Calculated properties

When Pd on the Cu site in stannite HgCu2GeS4 (1 out of 8) is calculated with TM (remark: doubtful), the net μ_spin per cell is 0.407 μB and the largest single-site spin moment (m_max) is 0.173 μB. We ran HSE06 on Pb on the Ba site (8-fold site) in barium scandium oxide Ba2Sc2O5 (space group P4/mmm) (1 out of 8) and found that its calculated maximum gap around the Fermi energy is 3.187 eV and its calculated electronic gap between occupied and empty levels is 3.187 eV. We ran rVV10 on ordered Zr0.5Ti0.5Se2 (space group C2/m) and found that its mean density of states in a window of roughly ±0.2 eV centred on E_F is 0.202 states/eV per atom. When neutral antisite vanadium on the Al sublattice in V4MoAl intermetallic (space group P4/mmm) (24-atom cell, chemical potentials of the pure elements) is calculated with r²SCAN-L (remark: doubtful: it includes the strain energy of another functional's geometry), the E_f is 0.59 eV. When the (11-20) surface plane of Ba2Rh2Zn intermetallic (space group R-3m) (6.7 Å thick film) is calculated with GAM, the work function is 2.67 eV. We ran r²SCAN on the (0001) surface plane of MoPd2 intermetallic (space group R-3m) (13.4 Å thick film) and found that its work function is 4.18 eV. When a thin (11-20)-oriented layer of strontium bismuth iodide Sr2BiI (slab thickness of about 10 Å, indexed in the ordered cell, Bi atoms nearest the surface replaced with As) is calculated with HSE06, the calculated direct band gap is 1.553 eV. We ran r²SCAN+rVV10 on Cu5Al2 intermetallic (space group R-3m) (remark: doubtful: it includes the strain energy of another functional's geometry) and found that its enthalpy of formation is -0.04 eV atom⁻¹. We ran r²SCAN on BaPtAl6 (space group P4/mmm) and found that its mean density of states in a window of roughly ±0.4 eV centred on E_F is 0.289 states/eV per atom. When Zr2NbSi2 (space group P4/mbm) is calculated with r²SCAN, the enthalpy of formation is -0.91 eV atom⁻¹. When Rb4Al2InGa3 (space group Cm) is calculated with HSE06, the average nearest-neighbor distance around Al (CN = 4) is 2.667 angstrom and the average nearest-neighbor distance around Ga (CN = 4) is 2.770 angstrom. When ZnLaAsN(11-20) (space group R3m) (4.0 Å thick film) is calculated with r²SCAN+SOC, the work function is 3.97 eV. When the (0001) surface plane of Nb4Rh intermetallic (space group R-3m) (13.8 Å thick film) is calculated with PBEsol, the mean density of states in a window of roughly ±0.2 eV centred on E_F is 1.058 states/eV per atom. When a neutral Fe self-interstitial in praseodymium iron arsenide PrFe4As12 (space group Im-3) (34-atom cell, chemical potentials of the pure elements) is calculated with vdW-DF2 (remark: doubtful: it includes the strain energy of another functional's geometry), the E_f is 2.48 eV. We ran r²SCAN+SOC on the indium telluride In2Te (space group P-3m1) and found that its average volume per atom is 31.1 Å3/atom. When the rubidium lead oxide Rb2PbO3 (space group Pnma) is calculated with TASK, the calculated bandgap energy is 2.63 eV.